ScZr2Au6 [C2/m, #12], neutral Sc on the Zr site, 27-atom cell by PBEsol => DOS within ~0.4 eV of EF 0.444 states/eV per atom